First-principles data

Within HSE06 hybrid DFT, Nb4B2SnS in P-6m2, #187 is found to have a heat of formation of -0.81 eV atom⁻¹.